| Crystal | Symmetry | Case | Functional | Remark | Result |
|---|---|---|---|---|---|
| a Ge vacancy near the interface of Al2O3 on Ge(001) | - | 0.6 Å into the Ge from interface 1, the upper (001) face of Ge against Al2O3, at a site bonded to 2 Ge + 2 O | HSE | one site in one model; its rebonding leaves an atom further out short of a bond | total spin magnetic moment (q = 0) 0.00 μB; shortest Ge-Ge distance across the vacancy in charge state 0 2.81 angstrom |
| β-Si₃N₄(0001) terminated with 6.0 NH₂/nm² and 6.0 NH/nm² | - | etch step (*N)SiF3 + HF(g) + HF(g) → *NH + HF(g) + SiF4(g) (HF breaking the last Si-N back bond, with a second HF as the proton's relay; once the site has reacted with 2 HF; the site also has a dative bond), 1.50 nm^2 surface supercell | r2SCAN+rVV10 | this method missed its lab check on barriers; a higher saddle may lie on the way; a lower path may exist; the reference surface relaxed to a lower form; the saddle covers only a later part of the step; the saddle covers only part of the step | barrier for the reverse step, starting from the adsorbed products 2.42 eV |
| In on P's site near the interface of pseudomorphic In0.5Ga0.5As on InP(001) | - | 5.2 Å into the InP from interface 1, at a site bonded to 4 In | HSE | one site in one model; this method missed its lab check | Fermi level position above the In₀.₅Ga₀.₅As VBM where the stable charge state changes between +1 and 0 0.14 eV; E_CBM(In₀.₅Ga₀.₅As) − ε(+1/0) 0.37 eV; Fermi level position above the InP VBM where the stable charge state changes between +1 and 0 0.60 eV; E_CBM(InP) − ε(+1/0) 0.72 eV; Fermi level position above the In₀.₅Ga₀.₅As VBM where the stable charge state changes between 0 and -1 0.47 eV; E_CBM(In₀.₅Ga₀.₅As) − ε(0/-1) 0.05 eV |
| InAl3As4 | P-43m | Sc on Al's site, an ordered alloy | r²SCAN | - | closest scandium–arsenic distance, charge state 0 2.62 angstrom; off-center distance of the Sc dopant, charge state 0 0.01 angstrom |
| CCHCH₂CHCCHCO* → CCHCH₂CHCCHC* + O* on Pt(111) | - | - | harmonic transition-state theory on rev-vdW-DF2 | this method missed its lab check on barriers | log10 kf(200 °C) in s⁻¹ -15.8; log10 kf(300 °C) in s⁻¹ -10.8; log10 kf(400 °C) in s⁻¹ -7.3; log10 of the reverse rate constant in s⁻¹ at 300 °C, per site at unit coverages -0.3 |
| initially bare Au(100), after adsorbing 5.9 S per nm² | - | reaction 1/2 S2(g) → S(surface), 1.34 nm² cell | rev-vdW-DF2//r2SCAN+rVV10 | r2SCAN+rVV10 missed its lab check; a rebuilt layer, which a real surface needn't reach | average reaction energy from zero to this coverage -1.18 eV; coverage-averaged reaction energy, 3.0 nm⁻² → this coverage -0.98 eV |
| an O vacancy with added 2 H near the interface of GeO2 on Ge(001) | - | 0.4 Å into the amorphous GeO2 from interface 1 | TASK | one site in one model; shallow levels aren't counted | Fermi-level-independent charge state within the band gap of Ge 0.00 e |
| Al₈SbAs₇ | F-43m | Cᵢ center, ordered phase of the alloy | HSE | a charge may not be stable; a lower state may be missing; this method missed its lab check | E(-2/-1) - E_VBM 1.59 eV; E_CBM - E(-2/-1) 0.08 eV |
| single He atom inserted into amorphous Ti₄₂Si₈N₅₀ | - | in one cell, at the highest saddle of the easiest endless path, with nearby atoms Ti 1.80, N 1.97, Ti 2.07, Ti 2.11 Å away, without zero-point energy | r²SCAN | not checked against measurements; a cell of the glass isn't fully settled; the settled glass's own saddles weren't calculated, which makes the barrier unsure; for H in metallic glasses such barriers are mostly above the measured ones; a learned potential made the glass | solution energy plus diffusion barrier per atom, from He gas 2.85 eV; activation energy for diffusion Qd 2.37 eV |
| initially bare α-MoO3(010), after replacing 1.5 O per nm² by 2 Cl each | - | 1.29 nm² cell | HSE06//r2SCAN+rVV10 | a rebuilt layer, which a real surface needn't reach; the slab may be too thin | vacuum-referenced VBM of the slab's upper half -8.64 eV; conduction band minimum of the slab's upper half relative to vacuum -6.17 eV |
| transition state 1 of the MoO₂(OH)-OMoO₂OH + HF₂⁻ reaction in water (Mo–O scission, cluster model of MoO₃) | - | 4 further explicit waters, etchant at 1 mol/L, a path on which the metal first binds the new group; at this point: Mo-F forms | ωB97M-V/SMD//B3LYP-D4 | - | Wiberg bond index of the Mo–O bond to the leaving group 0.86; IAO charge on the central Mo atom 1.94 e; IAO charge q(O) of the leaving atom -0.82 e; forming-bond Mo–F Wiberg index 0.04 |
| substitutional N on the Si site with added H near the HfO₂/Si(001) interface | - | interface 1 (HfO₂ on the upper Si(001) face), 1.8 Å into the Si | HISS | one site in one model; includes a wider rearrangement of the stack; its depth differs with its charge; not checked against measurements | passivation reaction energy referenced to molecular H₂ (EF at Si mid-gap, negative = exothermic) -1.46 eV |
| reaction Ni(EtCp)2* → Ni(EtCp)* + (EtCp)* on Al/Ni-terminated NiAl(110) precovered with 2.4 (EtCp) per nm² | - | cell cross-section 1.64 nm^2 | harmonic transition-state theory on optB88-vdW//rev-vdW-DF2 | the same calculation in rev-vdW-DF2 missed its lab check on clean surfaces' barriers; the layer rearranges into a higher form than its reference, and a lower one may exist; the search may have missed a lower arrangement of the layer; DFT didn't follow the whole path; the saddle is mainly another motion than the bond's breaking; may be too fast, as any rise to the separated fragments isn't counted | log10 kf(200 °C) in s⁻¹ -13.3; log10 kf(300 °C) in s⁻¹ -8.9; log10 kf(400 °C) in s⁻¹ -5.9; log10 of the reactive uptake coefficient at 300 °C, excluding site blocking by the layer -17.9 |
| RuF₅* → RuF₄* + F* on the Al-terminated RuAl(100) surface with 2.8 CH₃CH(CH₂)CH₃/nm² preadsorbed | - | cell cross-section 1.07 nm^2 | harmonic transition-state theory on rev-vdW-DF2 | this method missed its lab check on clean surfaces' barriers; any barrier to entering the layer is left out; may be too fast, as any rise to the separated fragments isn't counted | log10 of the reactive uptake coefficient at 300 °C, excluding site blocking by the layer 0.0 |
| non-crystalline Ga-Zn oxide of metal composition Ga:Zn = 1:2 | - | metal with a share of the trapped electrons at interstitial H (charge -1; with two electrons trapped on metals) | LAK on r2SCAN geometries | such values missed their lab check; a learned potential made the glass; some sites may ionize in a larger cell; some sites aren't minima in HSE06; most sites include a lasting rearrangement of the glass; most sites are probably less stable than at charge +1 | ⁷¹Ga nuclear quadrupole coupling constant C_Q (mean absolute value, 18 sites with Ga in that position) 22.5 MHz; magnitude of the weakest ⁷¹Ga NMR quadrupolar coupling C_Q among 18 such Ga sites 13.4 MHz; absolute ⁷¹Ga C_Q (highest of 18 sites where that metal is Ga) 32.5 MHz; 1σ spread of the ⁷¹Ga NQCC (C_Q, absolute value) across 18 Ga-occupied sites 4.9 MHz |
| diamond cubic Si | Fd-3m | Bi on Si's site next to Te on Si's site, net spin 1 μB at charge +2 and 0 μB at charge +1 | HISS | one charge is never the lowest (negative U); it has rearranged away from the named sites; the pair isn't bound at some charges; one vibration describes it poorly; such barriers missed their lab check, and real ones can be far lower | hole capture barrier Eb (classical, CCD, initial charge state q = +1) 0.03 eV; nonradiative hole capture barrier in the Marcus approximation, charge state +1 before capture 0.03 eV |